Relaxed structures from a DFT study of these cases:
- rutile TiO2 with 3 Sb for Ti and 1 Li for Ti in 16 formula units; lowest arrangement found, stress-free
- anatase TiO2 with 3 Sb for Ti and 1 Li for Ti in 16 formula units; lowest arrangement found, stress-free
- α-PbO2-type TiO2 with 3 Sb for Ti and 1 Li for Ti in 16 formula units; lowest arrangement found, stress-free

They can include metastable forms, forms that only their symmetry keeps from distorting, and reference structures, such as a clean host or a free molecule. Many lattices were held, and may come from another functional. Learned potentials proposed many of the starting structures, and made any amorphous part.

A crystal, started in the rutile structure (LiTi12Sb3O32), loosely relaxed in PBEsol with the lattice free:
{"group": "Cm", "cell": {"a": 11.922, "b": 13.092, "c": 8.849, "beta": 132.33}, "sites": [["Li", "2a", 0.1231, 0.5, 0.9976], ["O", "2a", 0.0988, 0.5, 0.2048], ["O", "2a", 0.1008, 0, 0.1997], ["O", "2a", 0.1519, 0.5, 0.794], ["O", "2a", 0.1565, 0, 0.8027], ["O", "2a", 0.3479, 0.5, 0.198], ["O", "2a", 0.3545, 0, 0.1965], ["O", "2a", 0.3909, 0, 0.7963], ["O", "2a", 0.4039, 0.5, 0.8049], ["O", "4b", 0.0992, 0.249, 0.6936], ["O", "4b", 0.1259, 0.0993, 0.4953], ["O", "4b", 0.1265, 0.3398, 0.9974], ["O", "4b", 0.1276, 0.1511, 0.0002], ["O", "4b", 0.1277, 0.4022, 0.5018], ["O", "4b", 0.1554, 0.2511, 0.3057], ["O", "4b", 0.3486, 0.2488, 0.6936], ["O", "4b", 0.3761, 0.3467, 0.9998], ["O", "4b", 0.3763, 0.4017, 0.5038], ["O", "4b", 0.3768, 0.097, 0.4998], ["O", "4b", 0.3788, 0.1527, 0.001], ["O", "4b", 0.4046, 0.2498, 0.3061], ["Sb", "2a", 0.1323, 0, 0.0043], ["Sb", "2a", 0.3723, 0.5, 0.0019], ["Sb", "2a", 0.4998, 0.5, 0.4964], ["Ti", "2a", 0.0075, 0.5, 0.5138], ["Ti", "2a", 0.2347, 0.5, 0.4857], ["Ti", "2a", 0.2701, 0, 0.5211], ["Ti", "2a", 0.3951, 0, 0.008], ["Ti", "4b", 0.0016, 0.259, 0], ["Ti", "4b", 0.1197, 0.2492, 0.5003], ["Ti", "4b", 0.2484, 0.2529, 0.0006], ["Ti", "4b", 0.3692, 0.2513, 0.4999]]}

A crystal, started in the rutile structure (LiTi12Sb3O32), loosely relaxed in PBEsol with the lattice free:
{"group": "Cm", "cell": {"a": 11.894, "b": 13.039, "c": 8.863, "beta": 132.13}, "sites": [["Li", "2a", 0.4978, 0.5, 0.4969], ["O", "2a", 0.0224, 0, 0.2939], ["O", "2a", 0.0261, 0.5, 0.3002], ["O", "2a", 0.2233, 0.5, 0.6941], ["O", "2a", 0.226, 0, 0.7004], ["O", "2a", 0.2702, 0.5, 0.2938], ["O", "2a", 0.2728, 0, 0.3002], ["O", "2a", 0.4695, 0, 0.6941], ["O", "2a", 0.4731, 0.5, 0.7004], ["O", "4b", 0.0252, 0.2492, 0.802], ["O", "4b", 0.2199, 0.2505, 0.1907], ["O", "4b", 0.2464, 0.4025, 0.9941], ["O", "4b", 0.2474, 0.1534, 0.4967], ["O", "4b", 0.248, 0.3466, 0.4967], ["O", "4b", 0.2499, 0.0974, 0.001], ["O", "4b", 0.2753, 0.2492, 0.8021], ["O", "4b", 0.4697, 0.2505, 0.1907], ["O", "4b", 0.4983, 0.1515, 0.4979], ["O", "4b", 0.4983, 0.0978, 0.9979], ["O", "4b", 0.4984, 0.4022, 0.9979], ["O", "4b", 0.4985, 0.3407, 0.4983], ["Sb", "2a", 0.2413, 0, 0.4966], ["Sb", "2a", 0.2541, 0.5, 0.4966], ["Sb", "2a", 0.498, 0, 0.4973], ["Ti", "2a", 0.1139, 0, 0.9788], ["Ti", "2a", 0.132, 0.5, 0.0157], ["Ti", "2a", 0.3636, 0, 0.9788], ["Ti", "2a", 0.3824, 0.5, 0.0157], ["Ti", "4b", 0.0042, 0.25, 0.0076], ["Ti", "4b", 0.1281, 0.2441, 0.5141], ["Ti", "4b", 0.2551, 0.2503, 0.0094], ["Ti", "4b", 0.3846, 0.2558, 0.514]]}

A crystal, started in the rutile structure (1 Li, 32 O, 3 Sb and 12 Ti atoms), loosely relaxed in PBEsol with the lattice free:
48
Lattice="4.6112 4.6123 5.9648 4.6119 4.6131 -5.966 -4.6366 4.6385 -5.9654" pbc="T T T"
O 0.869 8.345 -10.477
O -1.434 7.833 -8.956
Ti 2.345 7.037 -7.46
Ti 2.392 11.512 -7.481
O 0.881 8.352 -7.442
O 1.374 6.03 -5.973
O 3.114 7.77 -5.965
Sb -0.032 4.623 -5.917
O 3.681 5.518 -4.511
Ti 2.325 6.94 -4.527
O 5.544 8.293 -4.451
O 0.849 8.352 -4.483
Ti 2.31 11.494 -4.537
O 0.885 3.696 -4.441
O -0.945 5.55 -4.441
O 3.609 10.185 -4.445
Sb 4.578 9.237 -3.052
O -1.455 3.211 -2.985
Sb 4.596 4.615 -2.992
O 1.391 6.036 -2.986
O 5.989 6.033 -2.991
O 3.164 7.811 -2.999
O 1.359 10.631 -2.989
O 5.994 10.661 -2.999
Ti -0.035 4.625 -2.861
O 0.907 3.667 -1.608
O -0.967 5.577 -1.603
Ti 2.191 2.386 -1.484
O 3.667 5.51 -1.476
Ti 2.201 6.822 -1.495
O 0.843 8.343 -1.504
O 5.497 8.33 -1.501
O 3.66 10.143 -1.501
O 1.387 1.404 -0.017
O 3.19 3.206 -0.027
Li -0.035 4.622 -0.035
O 5.993 6.019 -0.024
O 1.433 6.09 0.001
O 3.174 7.829 -0.007
O 7.798 7.821 -0.016
Ti 4.616 4.635 0.098
Ti 2.221 6.92 1.439
Ti 2.271 2.408 1.463
O 3.701 5.512 1.483
O 3.184 3.224 2.974
Ti 4.636 4.654 2.968
O 3.706 5.52 4.461
Ti 4.617 4.636 5.84

A crystal, started in the rutile structure (LiTi12Sb3O32), loosely relaxed in PBEsol with the lattice free:
{"group": "C2/m", "cell": {"a": 13.025, "b": 11.937, "c": 9.238, "beta": 134.81}, "sites": [["Li", "2a", 0, 0, 0], ["O", "4i", 0.1518, 0.5, 0.5001], ["O", "4i", 0.1525, 0.5, 0.0009], ["O", "4i", 0.1534, 0, 0.5005], ["O", "4i", 0.158, 0, 0.9992], ["O", "8j", 0.0966, 0.3755, 0.6934], ["O", "8j", 0.0976, 0.3769, 0.1963], ["O", "8j", 0.0987, 0.1267, 0.6969], ["O", "8j", 0.1034, 0.1296, 0.2051], ["O", "8j", 0.1512, 0.2495, 0.4997], ["O", "8j", 0.1538, 0.2495, 0.9996], ["Sb", "2c", 0, 0, 0.5], ["Sb", "4g", 0, 0.2484, 0], ["Ti", "2b", 0, 0.5, 0], ["Ti", "2d", 0, 0.5, 0.5], ["Ti", "4h", 0, 0.2594, 0.5], ["Ti", "8j", 0.2444, 0.1197, 0.9957], ["Ti", "8j", 0.245, 0.1267, 0.4841]]}

A crystal, started in the rutile structure (LiTi12Sb3O32), loosely relaxed in PBEsol with the lattice free:
{"group": "C2", "cell": {"a": 11.942, "b": 13.034, "c": 8.86, "beta": 132.36}, "sites": [["Li", "2b", 0, 0.5001, 0.5], ["O", "2a", 0, 0.0987, 0], ["O", "2a", 0, 0.4014, 0], ["O", "2a", 0, 0.5982, 0], ["O", "2a", 0, 0.9031, 0], ["O", "2b", 0, 0.1521, 0.5], ["O", "2b", 0, 0.3418, 0.5], ["O", "2b", 0, 0.6588, 0.5], ["O", "2b", 0, 0.8485, 0.5], ["O", "4c", 0.0249, 0.0011, 0.3038], ["O", "4c", 0.0268, 0.4992, 0.2943], ["O", "4c", 0.0279, 0.2503, 0.8064], ["O", "4c", 0.0291, 0.7505, 0.8036], ["O", "4c", 0.2215, 0.9995, 0.6966], ["O", "4c", 0.2216, 0.2507, 0.1936], ["O", "4c", 0.2255, 0.7504, 0.1963], ["O", "4c", 0.2314, 0.5014, 0.7046], ["O", "4c", 0.2488, 0.6543, 0.4988], ["O", "4c", 0.2492, 0.5984, 0.9995], ["O", "4c", 0.25, 0.3462, 0.5011], ["O", "4c", 0.25, 0.9024, 0.0004], ["Sb", "2a", 0, 0.7508, 0], ["Sb", "4c", 0.2482, 0.5002, 0.5], ["Ti", "2a", 0, 0.2555, 0], ["Ti", "2b", 0, 0.0002, 0.5], ["Ti", "4c", 0.1176, 0.7469, 0.4961], ["Ti", "4c", 0.1205, 0.4998, 0.9844], ["Ti", "4c", 0.1215, 0.2536, 0.5039], ["Ti", "4c", 0.1332, 0.0053, 0.016], ["Ti", "4c", 0.2407, 0.2533, 0]]}

A crystal, started in the rutile structure (LiTi12Sb3O32), relaxed in PBEsol with the lattice free:
{"group": "C2", "cell": {"a": 13.034, "b": 11.93, "c": 9.246, "beta": 134.78}, "sites": [["Li", "2a", 0, 0.753, 0], ["O", "4c", 0.0963, 0.1267, 0.6931], ["O", "4c", 0.0971, 0.878, 0.6968], ["O", "4c", 0.0978, 0.3759, 0.1967], ["O", "4c", 0.0979, 0.3755, 0.6934], ["O", "4c", 0.0983, 0.1224, 0.1982], ["O", "4c", 0.0985, 0.6242, 0.6965], ["O", "4c", 0.1028, 0.8847, 0.204], ["O", "4c", 0.1039, 0.6227, 0.2063], ["O", "4c", 0.1501, 0.5013, 0.4975], ["O", "4c", 0.1517, 0.2518, 0.4992], ["O", "4c", 0.1524, 0.0005, 0.5021], ["O", "4c", 0.153, 0.2508, 0.0008], ["O", "4c", 0.1535, 0.0004, 0.9998], ["O", "4c", 0.1538, 0.5015, 0.9998], ["O", "4c", 0.154, 0.7517, 0.5016], ["O", "4c", 0.1585, 0.75, 0.9993], ["Sb", "2a", 0, 0.2461, 0], ["Sb", "2a", 0, 0.5057, 0], ["Sb", "2b", 0, 0.7513, 0.5], ["Ti", "2a", 0, 0.9902, 0], ["Ti", "2b", 0, 0.0105, 0.5], ["Ti", "2b", 0, 0.2511, 0.5], ["Ti", "2b", 0, 0.4916, 0.5], ["Ti", "4c", 0.2381, 0.8755, 0.9958], ["Ti", "4c", 0.2433, 0.8789, 0.4807], ["Ti", "4c", 0.2442, 0.6293, 0.9953], ["Ti", "4c", 0.2469, 0.6251, 0.4875]]}

A crystal, started in the rutile structure (LiTi12Sb3O32), relaxed in r2SCAN+rVV10 with the lattice free:
{"group": "C2", "cell": {"a": 13.001, "b": 11.949, "c": 9.22, "beta": 134.8}, "sites": [["Li", "2a", 0, 0.7526, 0], ["O", "4c", 0.0965, 0.1266, 0.6935], ["O", "4c", 0.0972, 0.8773, 0.6965], ["O", "4c", 0.0975, 0.376, 0.1958], ["O", "4c", 0.0979, 0.3757, 0.6937], ["O", "4c", 0.0983, 0.1234, 0.1979], ["O", "4c", 0.0984, 0.6251, 0.6962], ["O", "4c", 0.1023, 0.8841, 0.2034], ["O", "4c", 0.1035, 0.6222, 0.2058], ["O", "4c", 0.1502, 0.5012, 0.4979], ["O", "4c", 0.1517, 0.2518, 0.4993], ["O", "4c", 0.1522, 0.0006, 0.5018], ["O", "4c", 0.1524, 0.2509, 0.0006], ["O", "4c", 0.1531, 0.5016, 0.9998], ["O", "4c", 0.1533, 0.7517, 0.5015], ["O", "4c", 0.1534, 0.0005, 0.9998], ["O", "4c", 0.158, 0.7502, 0.9995], ["Sb", "2a", 0, 0.2466, 0], ["Sb", "2a", 0, 0.5056, 0], ["Sb", "2b", 0, 0.7513, 0.5], ["Ti", "2a", 0, 0.9906, 0], ["Ti", "2b", 0, 0.0095, 0.5], ["Ti", "2b", 0, 0.2512, 0.5], ["Ti", "2b", 0, 0.4927, 0.5], ["Ti", "4c", 0.2387, 0.8752, 0.9971], ["Ti", "4c", 0.2429, 0.8784, 0.4803], ["Ti", "4c", 0.2445, 0.6293, 0.9968], ["Ti", "4c", 0.2467, 0.625, 0.4876]]}

A crystal, started in the rutile structure (LiTi12Sb3O32), relaxed in LDA with the lattice free:
{"group": "C2", "cell": {"a": 12.914, "b": 11.841, "c": 9.159, "beta": 134.79}, "sites": [["Li", "2a", 0, 0.7533, 0], ["O", "4c", 0.0968, 0.1268, 0.6938], ["O", "4c", 0.097, 0.8782, 0.6972], ["O", "4c", 0.0979, 0.3762, 0.1972], ["O", "4c", 0.0985, 0.1223, 0.1988], ["O", "4c", 0.0987, 0.6241, 0.6968], ["O", "4c", 0.0987, 0.3754, 0.6941], ["O", "4c", 0.1031, 0.8838, 0.204], ["O", "4c", 0.1043, 0.6235, 0.2066], ["O", "4c", 0.1497, 0.5016, 0.4971], ["O", "4c", 0.1506, 0.2519, 0.4978], ["O", "4c", 0.1524, 0.0001, 0.5023], ["O", "4c", 0.153, 0.0011, 0.9998], ["O", "4c", 0.1533, 0.2512, 0.0011], ["O", "4c", 0.1538, 0.5009, 0.9997], ["O", "4c", 0.1547, 0.7518, 0.5028], ["O", "4c", 0.1572, 0.7497, 0.999], ["Sb", "2a", 0, 0.2462, 0], ["Sb", "2a", 0, 0.5064, 0], ["Sb", "2b", 0, 0.7513, 0.5], ["Ti", "2a", 0, 0.9896, 0], ["Ti", "2b", 0, 0.0099, 0.5], ["Ti", "2b", 0, 0.2511, 0.5], ["Ti", "2b", 0, 0.4923, 0.5], ["Ti", "4c", 0.2382, 0.8751, 0.9971], ["Ti", "4c", 0.2442, 0.8787, 0.4823], ["Ti", "4c", 0.2446, 0.6288, 0.9967], ["Ti", "4c", 0.2477, 0.6252, 0.489]]}

A crystal, started in the columbite structure (1 Li, 32 O, 3 Sb and 12 Ti atoms), loosely relaxed in PBEsol with the lattice free:
48
Lattice="4.5753 5.5483 0.0141 4.5688 -5.543 0.0103 -0.0264 -0.0034 -9.8816" pbc="T T T"
O 3.311 -3.424 -9.478
O 3.503 -0.674 -9.483
O 3.321 2.142 -9.457
O 8.087 -0.657 -9.43
Ti 6.888 -1.862 -8.655
Ti 2.263 -1.81 -8.671
Ti 4.606 1.056 -8.701
Ti 4.561 -4.47 -8.62
O 1.029 -0.663 -7.85
O 5.806 -3.415 -7.79
O 5.631 -0.66 -7.84
O 5.804 2.139 -7.826
O 3.322 -2.152 -7.035
O 3.535 0.647 -7.031
O 8.082 0.65 -7.02
O 3.32 3.397 -7.02
Sb 4.576 -0.877 -6.183
Ti 2.269 1.808 -6.102
Ti 6.872 1.888 -6.068
Sb 4.541 4.678 -6.131
O 1.109 0.598 -5.445
O 5.777 -2.186 -5.311
O 5.606 0.624 -5.3
O 5.776 3.386 -5.32
O 3.218 -3.37 -4.603
O 3.519 -0.662 -4.512
O 8.009 -0.73 -4.521
O 3.326 2.072 -4.535
Li 4.58 -4.533 -3.705
Ti 2.32 -1.876 -3.69
Ti 6.803 -1.815 -3.644
Ti 4.548 0.985 -3.601
O 1.133 -0.725 -2.867
O 5.92 -3.361 -2.789
O 5.592 -0.649 -2.848
O 5.819 2.099 -2.831
O 3.356 -2.147 -2.052
O 3.369 3.399 -2.059
O 3.543 0.632 -2.049
O 8.049 0.622 -1.962
Ti 2.26 1.879 -1.32
Sb 4.608 4.697 -1.255
Ti 4.555 -0.987 -1.203
Ti 6.888 1.792 -1.245
O 5.823 -2.109 -0.368
O 1.062 0.657 -0.358
O 5.621 0.655 -0.385
O 5.825 3.408 -0.367

A crystal, started in the columbite structure (LiTi12Sb3O32), loosely relaxed in PBEsol with the lattice free:
{"group": "C2", "cell": {"a": 9.141, "b": 11.09, "c": 9.886, "beta": 90.3}, "sites": [["Li", "2b", 0, 0.4039, 0.5], ["O", "4c", 0.1127, 0.0558, 0.4129], ["O", "4c", 0.1128, 0.938, 0.1639], ["O", "4c", 0.1131, 0.555, 0.9184], ["O", "4c", 0.1139, 0.939, 0.6699], ["O", "4c", 0.1154, 0.4366, 0.1618], ["O", "4c", 0.1159, 0.0566, 0.9162], ["O", "4c", 0.1208, 0.4393, 0.6756], ["O", "4c", 0.1241, 0.56, 0.4167], ["O", "4c", 0.1329, 0.6892, 0.6651], ["O", "4c", 0.1343, 0.1887, 0.6669], ["O", "4c", 0.1348, 0.8028, 0.9189], ["O", "4c", 0.1354, 0.8046, 0.413], ["O", "4c", 0.1358, 0.688, 0.1638], ["O", "4c", 0.1361, 0.1871, 0.1616], ["O", "4c", 0.1364, 0.3043, 0.9155], ["O", "4c", 0.1469, 0.299, 0.4082], ["Sb", "2b", 0, 0.9193, 0.5], ["Sb", "4c", 0.0031, 0.5723, 0.255], ["Ti", "2a", 0, 0.3994, 0], ["Ti", "2a", 0, 0.9038, 0], ["Ti", "4c", 0.0058, 0.0876, 0.7603], ["Ti", "4c", 0.2442, 0.662, 0.9992], ["Ti", "4c", 0.2452, 0.1647, 0.5014], ["Ti", "4c", 0.2466, 0.3246, 0.2583], ["Ti", "4c", 0.2485, 0.8369, 0.2497]]}

A crystal, started in the columbite structure (1 Li, 32 O, 3 Sb and 12 Ti atoms), loosely relaxed in PBEsol with the lattice free:
48
Lattice="4.5699 5.5448 0.0122 4.5756 -5.5495 0.0104 -0.0245 -0.0016 -9.8656" pbc="T T T"
O 3.218 2.151 -9.557
O 3.326 -3.477 -9.442
O 3.418 -0.73 -9.448
O 8.099 -0.647 -9.438
Ti 4.521 -4.648 -8.601
Sb 6.887 -1.948 -8.585
Ti 2.203 -1.841 -8.6
Li 4.556 0.994 -8.609
O 1.021 -0.664 -7.762
O 5.683 -0.644 -7.777
O 5.807 -3.464 -7.726
O 5.914 2.177 -7.703
O 3.36 -2.158 -6.975
O 8.118 0.618 -6.966
O 3.468 0.6 -6.856
O 3.375 3.38 -6.93
Sb 4.599 -0.881 -6.155
Ti 6.86 1.865 -6.244
Ti 2.28 1.719 -6.081
Ti 4.589 4.585 -6.095
O 5.829 -2.156 -5.277
O 1.023 0.625 -5.281
O 5.634 0.645 -5.265
O 5.81 3.424 -5.271
O 3.338 -3.425 -4.484
O 3.53 -0.671 -4.467
O 8.097 -0.672 -4.486
O 3.324 2.116 -4.489
Ti 4.515 -4.545 -3.651
Ti 2.293 -1.834 -3.677
Ti 4.62 1.06 -3.678
Ti 6.874 -1.819 -3.647
O 5.612 -0.661 -2.872
O 5.804 -3.426 -2.825
O 1.058 -0.69 -2.836
O 5.826 2.114 -2.829
O 3.335 -2.156 -2.056
O 3.52 0.634 -2.089
O 3.331 3.425 -2.071
O 8.112 0.637 -2.037
Sb 4.544 -0.866 -1.175
Ti 2.243 1.755 -1.214
Ti 4.603 4.533 -1.249
Ti 6.882 1.774 -1.136
O 5.685 0.596 -0.469
O 5.77 -2.182 -0.378
O 1.022 0.611 -0.39
O 5.797 3.388 -0.372

A crystal, started in the columbite structure (1 Li, 32 O, 3 Sb and 12 Ti atoms), loosely relaxed in PBEsol with the lattice free:
48
Lattice="4.575 5.5562 -0.0111 4.5673 -5.5498 -0.0046 0.017 0.0057 -9.9007" pbc="T T T"
O 8.121 -0.62 -9.55
O 3.337 2.125 -9.552
O 3.356 -3.433 -9.535
O 3.533 -0.677 -9.535
Sb 6.869 -1.89 -8.704
Ti 4.509 -4.649 -8.603
Ti 2.342 -1.876 -8.572
Ti 4.675 0.99 -8.643
O 5.788 2.194 -8.013
O 1.099 -0.64 -7.86
O 5.835 -3.4 -7.814
O 5.658 -0.583 -7.844
O 3.406 -2.004 -7.096
O 8.205 0.603 -7.121
O 3.566 0.693 -7.051
O 3.366 3.426 -7.041
Li 6.856 1.801 -6.258
Ti 4.61 4.644 -6.281
Ti 4.593 -0.913 -6.19
Ti 2.304 1.725 -6.19
O 5.824 -2.118 -5.398
O 1.048 0.67 -5.361
O 5.751 3.512 -5.383
O 5.529 0.592 -5.31
O 3.495 -0.618 -4.585
O 8.081 -0.581 -4.592
O 3.334 2.148 -4.592
O 3.412 -3.374 -4.495
Ti 4.48 -4.61 -3.753
Sb 2.269 -1.922 -3.763
Ti 4.674 0.875 -3.799
Sb 6.876 -1.879 -3.718
O 5.83 -3.422 -2.878
O 1.056 -0.631 -2.875
O 5.616 -0.619 -2.879
O 5.823 2.124 -2.887
O 3.334 -2.108 -2.067
O 3.531 0.62 -2.073
O 8.099 0.688 -2.122
O 3.37 3.429 -2.067
Ti 2.279 1.685 -1.266
Ti 4.483 -0.918 -1.183
Ti 6.885 1.775 -1.185
Ti 4.678 4.58 -1.244
O 5.835 3.431 -0.489
O 5.789 -2.129 -0.449
O 1.045 0.621 -0.444
O 5.617 0.649 -0.419

A crystal, started in the columbite structure (1 Li, 32 O, 3 Sb and 12 Ti atoms), loosely relaxed in PBEsol with the lattice free:
48
Lattice="4.5833 5.5554 0.0146 4.5617 -5.5375 0.0112 -0.0279 -0.003 -9.8782" pbc="T T T"
O 3.309 -3.367 -9.472
O 8.08 -0.59 -9.472
O 3.335 2.18 -9.482
O 3.439 -0.59 -9.415
Ti 2.197 -1.712 -8.763
Ti 4.54 -4.514 -8.677
Ti 6.838 -1.838 -8.734
Sb 4.554 0.867 -8.693
O 5.782 -3.408 -7.782
O 0.993 -0.624 -7.818
O 5.601 -0.617 -7.766
O 5.771 2.192 -7.818
O 3.301 -2.101 -7.034
O 3.51 0.683 -6.987
O 8.074 0.67 -7.01
O 3.323 3.44 -6.988
Ti 4.577 -1.025 -6.162
Ti 2.261 1.836 -6.186
Sb 6.842 1.944 -6.157
Ti 4.5 4.589 -6.202
O 5.591 0.645 -5.356
O 5.799 -2.093 -5.348
O 1.042 0.702 -5.337
O 5.786 3.446 -5.336
O 3.512 -0.62 -4.57
O 8.092 -0.608 -4.554
O 3.312 2.166 -4.556
O 3.327 -3.392 -4.529
Ti 4.626 -4.576 -3.697
Ti 6.866 -1.739 -3.668
Ti 2.277 -1.799 -3.561
Sb 4.527 0.9 -3.642
O 5.666 -0.583 -2.962
O 5.77 -3.366 -2.872
O 1.005 -0.592 -2.878
O 5.787 2.191 -2.862
O 3.216 -2.146 -2.119
O 8.112 0.699 -2.056
O 3.426 0.755 -2.055
O 3.326 3.498 -2.089
Li 4.581 -0.984 -1.244
Ti 2.208 1.889 -1.233
Ti 6.914 1.869 -1.238
Ti 4.516 4.65 -1.225
O 1.023 0.695 -0.404
O 5.703 0.759 -0.396
O 5.794 3.504 -0.4
O 5.915 -2.136 -0.324

A crystal, started in the columbite structure (LiTi12Sb3O32), relaxed in PBEsol with the lattice free:
{"group": "C2", "cell": {"a": 9.147, "b": 11.078, "c": 9.883, "beta": 90.29}, "sites": [["Li", "2b", 0, 0.4156, 0.5], ["O", "4c", 0.1115, 0.9509, 0.6649], ["O", "4c", 0.1133, 0.0662, 0.4156], ["O", "4c", 0.1141, 0.5649, 0.9199], ["O", "4c", 0.1142, 0.0656, 0.9135], ["O", "4c", 0.1153, 0.4467, 0.162], ["O", "4c", 0.1157, 0.9484, 0.1679], ["O", "4c", 0.1208, 0.4514, 0.6751], ["O", "4c", 0.1235, 0.5723, 0.4143], ["O", "4c", 0.1321, 0.7003, 0.6657], ["O", "4c", 0.1336, 0.2011, 0.6646], ["O", "4c", 0.1354, 0.8184, 0.415], ["O", "4c", 0.1357, 0.3138, 0.9147], ["O", "4c", 0.1359, 0.8116, 0.9154], ["O", "4c", 0.1364, 0.1963, 0.1634], ["O", "4c", 0.137, 0.6994, 0.163], ["O", "4c", 0.1478, 0.31, 0.4093], ["Sb", "2a", 0, 0.9268, 0], ["Sb", "4c", 0.003, 0.5837, 0.2518], ["Ti", "2a", 0, 0.4085, 0], ["Ti", "2b", 0, 0.9203, 0.5], ["Ti", "4c", 0.0013, 0.0991, 0.2575], ["Ti", "4c", 0.2474, 0.674, 0.9972], ["Ti", "4c", 0.2479, 0.1735, 0.4973], ["Ti", "4c", 0.248, 0.3432, 0.7436], ["Ti", "4c", 0.2491, 0.8411, 0.7379]]}

A crystal, started in the columbite structure (LiTi12Sb3O32), loosely relaxed in r2SCAN+rVV10 with the lattice free:
{"group": "C2", "cell": {"a": 9.127, "b": 11.066, "c": 9.882, "beta": 90.24}, "sites": [["Li", "2b", 0, 0.4164, 0.5], ["O", "4c", 0.1118, 0.9511, 0.6649], ["O", "4c", 0.1137, 0.0658, 0.4152], ["O", "4c", 0.114, 0.5652, 0.9186], ["O", "4c", 0.1144, 0.0649, 0.9142], ["O", "4c", 0.1152, 0.4476, 0.1625], ["O", "4c", 0.1157, 0.9484, 0.167], ["O", "4c", 0.1206, 0.4519, 0.6746], ["O", "4c", 0.1231, 0.5716, 0.4141], ["O", "4c", 0.1313, 0.7001, 0.6656], ["O", "4c", 0.1334, 0.2013, 0.6648], ["O", "4c", 0.1352, 0.812, 0.916], ["O", "4c", 0.1353, 0.8179, 0.415], ["O", "4c", 0.1353, 0.3138, 0.9147], ["O", "4c", 0.1361, 0.6988, 0.1635], ["O", "4c", 0.1362, 0.1968, 0.1632], ["O", "4c", 0.1466, 0.3098, 0.4091], ["Sb", "2a", 0, 0.9269, 0], ["Sb", "4c", 0.0029, 0.5836, 0.2524], ["Ti", "2a", 0, 0.4093, 0], ["Ti", "2b", 0, 0.9204, 0.5], ["Ti", "4c", 0.0012, 0.0986, 0.2571], ["Ti", "4c", 0.2468, 0.674, 0.9975], ["Ti", "4c", 0.2476, 0.3438, 0.7436], ["Ti", "4c", 0.2481, 0.1731, 0.4977], ["Ti", "4c", 0.25, 0.3409, 0.2623]]}

A crystal, started in the columbite structure (LiTi12Sb3O32), loosely relaxed in LDA with the lattice free:
{"group": "C2", "cell": {"a": 9.072, "b": 10.974, "c": 9.805, "beta": 90.3}, "sites": [["Li", "2b", 0, 0.4164, 0.5], ["O", "4c", 0.1116, 0.9511, 0.6653], ["O", "4c", 0.1133, 0.0654, 0.4159], ["O", "4c", 0.1141, 0.5645, 0.92], ["O", "4c", 0.1142, 0.0657, 0.9135], ["O", "4c", 0.1156, 0.4471, 0.1617], ["O", "4c", 0.1158, 0.9489, 0.1682], ["O", "4c", 0.1205, 0.4513, 0.6742], ["O", "4c", 0.1235, 0.5717, 0.4149], ["O", "4c", 0.1326, 0.7007, 0.6657], ["O", "4c", 0.134, 0.201, 0.6649], ["O", "4c", 0.1352, 0.8176, 0.4152], ["O", "4c", 0.1359, 0.8114, 0.9151], ["O", "4c", 0.136, 0.3137, 0.9144], ["O", "4c", 0.1364, 0.1969, 0.1634], ["O", "4c", 0.1365, 0.7, 0.1631], ["O", "4c", 0.1463, 0.3102, 0.4098], ["Sb", "2a", 0, 0.9266, 0], ["Sb", "4c", 0.0028, 0.5838, 0.2523], ["Ti", "2a", 0, 0.4089, 0], ["Ti", "2b", 0, 0.9206, 0.5], ["Ti", "4c", 0.0015, 0.0985, 0.2577], ["Ti", "4c", 0.2477, 0.174, 0.4974], ["Ti", "4c", 0.2477, 0.6741, 0.9975], ["Ti", "4c", 0.248, 0.3428, 0.7435], ["Ti", "4c", 0.25, 0.841, 0.7381]]}
